DFT results

With DFT (PBEsol), we obtain for TaLi2PO6 (#148) a calculated VBM–CBM gap of 3.48 eV.
Calculations on W2GaCuO8 (#3) with PBEsol0 yield a calculated VBM–CBM gap of 2.13 eV.